Simulation summary

At the DFT (PBEsol) level, Fe$_{3}$As (Pm$\bar{3}$m) shows a density of states within about 0.2 eV of the Fermi energy of 1.447 states/eV per atom, a mean carrier speed at the Fermi energy of 2.101 10⁵ m/s, a spin polarization near the Fermi level of -26.87 %, a G$_{H}$ of 21.68 GPa, a Young's modulus E in the Hill approximation of 57.56 GPa and a C$_{11}$ of 64.60 GPa.